Calculated properties

* SrCaBi4O8 [No. 8]: r2SCAN+D3(BJ) density 7.441 g/cc, average nearest-neighbour interatomic distance 2.113 Å, lattice parameter along the a axis 19.14 Å, cell length b 4.284 Å, lattice constant c 5.961 Å, β (conventional cell) 94.44 °